Calculated properties

Calculations on CuNb2Te4 (Pm) with r²SCAN+rVV10 (remark: with most of the surface rearranged) yield an elongation of the Wulff polyhedron of 1.02, an equilibrium morphology flatness of 1.29, a dominant facet family's share of the equilibrium crystal shape (ECS) area of 39 %, a Wulff-shape surface energy Σγ_hkl A_hkl/ΣA_hkl of 0.53 J/m2, a formation energy of a 5-nanometer particle of -0.338 eV per atom and a sphericity of the equilibrium crystal shape of 0.87.

Calculations on Ir2NiLa3 (#62) with DFT-r2SCAN yield an elongation of the Wulff polyhedron of 1.12, an equilibrium morphology flatness of 1.1, a dominant facet family's share of the equilibrium crystal shape (ECS) area of 34.7 %, a Wulff-shape surface energy Σγ_hkl A_hkl/ΣA_hkl of 0.93 J/m2, a formation energy of a 5-nanometer particle of -0.450 eV per atom and a sphericity of the equilibrium crystal shape of 0.94.

Calculations on ThCr2Si2-type Co2ScSi2 with DFT-r2SCAN yield an elongation of the Wulff polyhedron of 1, an equilibrium morphology flatness of 1.344, a dominant facet family's share of the equilibrium crystal shape (ECS) area of 32 %, a Wulff-shape surface energy Σγ_hkl A_hkl/ΣA_hkl of 2.18 J/m2, a formation energy of a 5-nanometer particle of -0.488 eV per atom and a sphericity of the equilibrium crystal shape of 0.94.

With r²SCAN+rVV10, we obtain for BaSrO4 (#65) an elongation of the Wulff polyhedron of 1.05, an equilibrium morphology flatness of 1.364, a dominant facet family's share of the equilibrium crystal shape (ECS) area of 41 %, a Wulff-shape surface energy Σγ_hkl A_hkl/ΣA_hkl of 0.56 J/m2, a formation energy of a 5-nanometer particle of -2.051 eV per atom and a sphericity of the equilibrium crystal shape of 0.80.

Calculations on W2Si (#70) with DFT-r2SCAN yield an elongation of the Wulff polyhedron of 1.05, an equilibrium morphology flatness of 1.02, a dominant facet family's share of the equilibrium crystal shape (ECS) area of 25.9 %, a Wulff-shape surface energy Σγ_hkl A_hkl/ΣA_hkl of 2.75 J/m2, a formation energy of a 5-nanometer particle of 0.149 eV per atom and a sphericity of the equilibrium crystal shape of 0.96.

Calculations on orthorhombic barium germanate with r²SCAN+rVV10 yield an elongation of the Wulff polyhedron of 1.011, an equilibrium morphology flatness of 1.48, a dominant facet family's share of the equilibrium crystal shape (ECS) area of 38 %, a Wulff-shape surface energy Σγ_hkl A_hkl/ΣA_hkl of 0.74 J/m2, a formation energy of a 5-nanometer particle of -2.431 eV per atom and a sphericity of the equilibrium crystal shape of 0.89.

With DFT-r2SCAN, we obtain for Sc4NaS5 (#71) an elongation of the Wulff polyhedron of 1.09, an equilibrium morphology flatness of 1.023, a dominant facet family's share of the equilibrium crystal shape (ECS) area of 56 %, a Wulff-shape surface energy Σγ_hkl A_hkl/ΣA_hkl of 0.57 J/m2, a formation energy of a 5-nanometer particle of -1.968 eV per atom and a sphericity of the equilibrium crystal shape of 0.83.

Calculations on AgZr2 (#139) with DFT-r2SCAN yield an elongation of the Wulff polyhedron of 1, an equilibrium morphology flatness of 1.24, a dominant facet family's share of the equilibrium crystal shape (ECS) area of 39.5 %, a Wulff-shape surface energy Σγ_hkl A_hkl/ΣA_hkl of 1.66 J/m2, a formation energy of a 5-nanometer particle of 0.180 eV per atom and a sphericity of the equilibrium crystal shape of 0.95.

Calculations on orthorhombic LaTiO3 (Pnma) with r²SCAN+rVV10 yield an elongation of the Wulff polyhedron of 1.01, an equilibrium morphology flatness of 1.012, a Wulff-shape surface energy Σγ_hkl A_hkl/ΣA_hkl of 1.47 J/m2, a formation energy of a 5-nanometer particle of -3.446 eV per atom and a sphericity of the equilibrium crystal shape of 0.94.

Calculations on Zn6Mo (#225) with DFT-r2SCAN yield an elongation of the Wulff polyhedron of 1, an equilibrium morphology flatness of 1, a Wulff-shape surface energy Σγ_hkl A_hkl/ΣA_hkl of 1.34 J/m2, a formation energy of a 5-nanometer particle of 0.133 eV per atom and a sphericity of the equilibrium crystal shape of 0.92.

Calculations on Fe3Ca3N5 (#2) with DFT-r2SCAN yield an elongation of the Wulff polyhedron of 1.02, an equilibrium morphology flatness of 1.323, a dominant facet family's share of the equilibrium crystal shape (ECS) area of 18 %, a Wulff-shape surface energy Σγ_hkl A_hkl/ΣA_hkl of 1.16 J/m2 and a formation energy of a 5-nanometer particle of -0.602 eV per atom.

With r²SCAN+rVV10, we obtain for In12Pt7La2 (#174) an elongation of the Wulff polyhedron of 1, an equilibrium morphology flatness of 1.122, a dominant facet family's share of the equilibrium crystal shape (ECS) area of 32 %, a Wulff-shape surface energy Σγ_hkl A_hkl/ΣA_hkl of 1.13 J/m2, a formation energy of a 5-nanometer particle of -0.520 eV per atom and a sphericity of the equilibrium crystal shape of 0.97.

With DFT-r2SCAN, we obtain for yttrium oxytelluride (#139) an elongation of the Wulff polyhedron of 1, an equilibrium morphology flatness of 1.44, a dominant facet family's share of the equilibrium crystal shape (ECS) area of 41 %, a Wulff-shape surface energy Σγ_hkl A_hkl/ΣA_hkl of 0.841 J/m2, a formation energy of a 5-nanometer particle of -3.123 eV per atom and a sphericity of the equilibrium crystal shape of 0.92.

With r²SCAN+rVV10, we obtain for Zn5Rb2As4 (#63) an elongation of the Wulff polyhedron of 1.025, an equilibrium morphology flatness of 1.11, a Wulff-shape surface energy Σγ_hkl A_hkl/ΣA_hkl of 0.59 J/m2, a formation energy of a 5-nanometer particle of -0.340 eV per atom and a sphericity of the equilibrium crystal shape of 0.95.

Calculations on NiBa3O4 (#167) with DFT-r2SCAN yield an elongation of the Wulff polyhedron of 1, an equilibrium morphology flatness of 1.185, a dominant facet family's share of the equilibrium crystal shape (ECS) area of 51 %, a Wulff-shape surface energy Σγ_hkl A_hkl/ΣA_hkl of 0.67 J/m2, a formation energy of a 5-nanometer particle of -2.273 eV per atom and a sphericity of the equilibrium crystal shape of 0.95.

With DFT-r2SCAN, we obtain for CdHg (#166) an elongation of the Wulff polyhedron of 1.34, an equilibrium morphology flatness of 1, a Wulff-shape surface energy Σγ_hkl A_hkl/ΣA_hkl of 0.39 J/m2, a formation energy of a 5-nanometer particle of 0.075 eV per atom and a sphericity of the equilibrium crystal shape of 0.92.

With DFT-r2SCAN, we obtain for MnZr6Te2 (#189) an elongation of the Wulff polyhedron of 1.31, an equilibrium morphology flatness of 1, a dominant facet family's share of the equilibrium crystal shape (ECS) area of 54 %, a Wulff-shape surface energy Σγ_hkl A_hkl/ΣA_hkl of 1.27 J/m2, a formation energy of a 5-nanometer particle of -0.327 eV per atom and a sphericity of the equilibrium crystal shape of 0.94.

With DFT-r2SCAN, we obtain for Fe3ZrGe2 (#194) an elongation of the Wulff polyhedron of 1, an equilibrium morphology flatness of 1.07, a Wulff-shape surface energy Σγ_hkl A_hkl/ΣA_hkl of 1.74 J/m2, a formation energy of a 5-nanometer particle of -0.112 eV per atom and a sphericity of the equilibrium crystal shape of 0.97.

With r²SCAN+D4, we obtain for Er2PCl2 (#164) an elongation of the Wulff polyhedron of 1, an equilibrium morphology flatness of 8.56, a dominant facet family's share of the equilibrium crystal shape (ECS) area of 81 %, a Wulff-shape surface energy Σγ_hkl A_hkl/ΣA_hkl of 0.21 J/m2 and a sphericity of the equilibrium crystal shape of 0.48.

With DFT-r2SCAN, we obtain for Ga2Gd (#191) an elongation of the Wulff polyhedron of 1, an equilibrium morphology flatness of 1.08, a Wulff-shape surface energy Σγ_hkl A_hkl/ΣA_hkl of 1.142 J/m2, a formation energy of a 5-nanometer particle of -0.545 eV per atom and a sphericity of the equilibrium crystal shape of 0.92.

With r²SCAN+rVV10, we obtain for Bi4InTe7 (P-3m1) an elongation of the Wulff polyhedron of 1, an equilibrium morphology flatness of 2.54, a dominant facet family's share of the equilibrium crystal shape (ECS) area of 51 %, a Wulff-shape surface energy Σγ_hkl A_hkl/ΣA_hkl of 0.29 J/m2, a formation energy of a 5-nanometer particle of -0.184 eV per atom and a sphericity of the equilibrium crystal shape of 0.80.

With r²SCAN+rVV10, we obtain for Y2PS (#166) an elongation of the Wulff polyhedron of 1, an equilibrium morphology flatness of 1, a dominant facet family's share of the equilibrium crystal shape (ECS) area of 100 %, a Wulff-shape surface energy Σγ_hkl A_hkl/ΣA_hkl of 0.94 J/m2, a formation energy of a 5-nanometer particle of -1.978 eV per atom and a sphericity of the equilibrium crystal shape of 0.81.

Calculations on Nb4N5 (#87) with DFT-r2SCAN yield an elongation of the Wulff polyhedron of 1, an equilibrium morphology flatness of 1.04, a dominant facet family's share of the equilibrium crystal shape (ECS) area of 61 %, a Wulff-shape surface energy Σγ_hkl A_hkl/ΣA_hkl of 1.41 J/m2, a formation energy of a 5-nanometer particle of -1.089 eV per atom and a sphericity of the equilibrium crystal shape of 0.83.

With DFT-r2SCAN, we obtain for Ni3Pd4 (C2/m) an elongation of the Wulff polyhedron of 1.004, an equilibrium morphology flatness of 1.01, a Wulff-shape surface energy Σγ_hkl A_hkl/ΣA_hkl of 1.63 J/m2, a formation energy of a 5-nanometer particle of 0.209 eV per atom and a sphericity of the equilibrium crystal shape of 0.92.

Calculations on rutile tantalum dioxide with DFT-r2SCAN yield an elongation of the Wulff polyhedron of 1, an equilibrium morphology flatness of 1.13, a dominant facet family's share of the equilibrium crystal shape (ECS) area of 20 %, a Wulff-shape surface energy Σγ_hkl A_hkl/ΣA_hkl of 1.30 J/m2, a formation energy of a 5-nanometer particle of -2.689 eV per atom and a sphericity of the equilibrium crystal shape of 0.97.

With DFT-r2SCAN, we obtain for AlPt4Ni3 (#139) an elongation of the Wulff polyhedron of 1, an equilibrium morphology flatness of 1.03, a Wulff-shape surface energy Σγ_hkl A_hkl/ΣA_hkl of 1.86 J/m2, a formation energy of a 5-nanometer particle of -0.214 eV per atom and a sphericity of the equilibrium crystal shape of 0.92.

With DFT-r2SCAN, we obtain for SnTi2Sc (#63) an elongation of the Wulff polyhedron of 1, an equilibrium morphology flatness of 1.795, a dominant facet family's share of the equilibrium crystal shape (ECS) area of 42 %, a Wulff-shape surface energy Σγ_hkl A_hkl/ΣA_hkl of 1.31 J/m2, a formation energy of a 5-nanometer particle of -0.210 eV per atom and a sphericity of the equilibrium crystal shape of 0.86.

With DFT-r2SCAN, we obtain for Y2N (#166) an elongation of the Wulff polyhedron of 1, an equilibrium morphology flatness of 1.146, a dominant facet family's share of the equilibrium crystal shape (ECS) area of 39 %, a Wulff-shape surface energy Σγ_hkl A_hkl/ΣA_hkl of 1.08 J/m2, a formation energy of a 5-nanometer particle of -1.043 eV per atom and a sphericity of the equilibrium crystal shape of 0.92.

Calculations on In4PdSr (#63) with r²SCAN+rVV10 yield an elongation of the Wulff polyhedron of 1, an equilibrium morphology flatness of 1.02, a dominant facet family's share of the equilibrium crystal shape (ECS) area of 33 %, a Wulff-shape surface energy Σγ_hkl A_hkl/ΣA_hkl of 0.939 J/m2, a formation energy of a 5-nanometer particle of -0.381 eV per atom and a sphericity of the equilibrium crystal shape of 0.96.

Calculations on ZrMn2 (P63/mmc) with DFT-r2SCAN yield an elongation of the Wulff polyhedron of 1.11, an equilibrium morphology flatness of 1, a dominant facet family's share of the equilibrium crystal shape (ECS) area of 41 %, a Wulff-shape surface energy Σγ_hkl A_hkl/ΣA_hkl of 1.94 J/m2, a formation energy of a 5-nanometer particle of 0.080 eV per atom and a sphericity of the equilibrium crystal shape of 0.96.

With r²SCAN+U, we obtain for monoclinic zinc molybdate an elongation of the Wulff polyhedron of 1.24, an equilibrium morphology flatness of 1.44, a dominant facet family's share of the equilibrium crystal shape (ECS) area of 27 %, a Wulff-shape surface energy Σγ_hkl A_hkl/ΣA_hkl of 0.57 J/m2, a formation energy of a 5-nanometer particle of -1.843 eV per atom and a sphericity of the equilibrium crystal shape of 0.885.

With r²SCAN+rVV10, we obtain for pseudowollastonite-type strontium metasilicate an elongation of the Wulff polyhedron of 1.31, an equilibrium morphology flatness of 1.09, a dominant facet family's share of the equilibrium crystal shape (ECS) area of 23 %, a Wulff-shape surface energy Σγ_hkl A_hkl/ΣA_hkl of 0.99 J/m2, a formation energy of a 5-nanometer particle of -3.192 eV per atom and a sphericity of the equilibrium crystal shape of 0.908.